At the PBEsol on r²SCAN geometries level, silver diffusing by the vacancy mechanism in IrSi (iridium monosilicide) (No. 62) (substitutional on the Ir site, paired with an Ir vacancy, b < a < c setting) (remark: not checked against measurements) shows a solute-vacancy binding energy (positive if they attract) of 0.06 eV.

At the RPBE on r²SCAN geometries level, iridium diffusing by the vacancy mechanism in NbN (niobium nitride) (No. 187) (occupying the Nb lattice site, associated with a missing Nb atom) (remark: not checked against measurements) shows a solute-vacancy binding energy (positive if they attract) of 1.47 eV.

According to optB86b-vdW on r²SCAN geometries, bismuth diffusing by the vacancy mechanism in TaN (tantalum nitride) (No. 189) (occupying the Ta lattice site, associated with a missing Ta atom) (remark: not checked against measurements; may not be converged with the cell's size) has a solute-vacancy binding energy (positive if they attract) of 0.06 eV.

At the optB86b-vdW on r²SCAN geometries level, lanthanum diffusing by the vacancy mechanism in V<sub>2</sub>AlC (vanadium aluminum carbide) (No. 194) (occupying the Al lattice site, associated with a missing Al atom) (remark: not checked against measurements; may not be converged with the cell's size) shows a solute-vacancy binding energy (positive if they attract) of 1.29 eV.

At the RPBE on r²SCAN geometries level, silicon diffusing by the vacancy mechanism in RhAl (rhodium aluminide) (No. 221) (occupying the Al lattice site, associated with a missing Al atom) (remark: not checked against measurements) shows a solute-vacancy binding energy (positive if they attract) of 0.28 eV.

According to RPBE on r²SCAN geometries, Cd migration by the vacancy mechanism in ZrN (Fm-3m) (on Zr's site, paired with a vacancy of Zr) (remark: not checked against measurements) has a solute-vacancy binding energy (positive if they attract) of 0.04 eV.

At the r²SCAN level, vanadium diffusing by the vacancy mechanism in Ni<sub>3</sub>Si (trinickel silicide) (No. 221) (occupying the Ni lattice site, associated with a missing Ni atom) (remark: not checked against measurements) shows a solute-vacancy binding energy (positive if they attract) of 0.06 eV.

According to optB86b-vdW on r²SCAN geometries, hafnium diffusing by the vacancy mechanism in ZrB<sub>2</sub> (zirconium diboride) (No. 191) (occupying the Zr lattice site, associated with a missing Zr atom) (remark: not checked against measurements; may not be converged with the cell's size) has a solute-vacancy binding energy (positive if they attract) of 0.03 eV.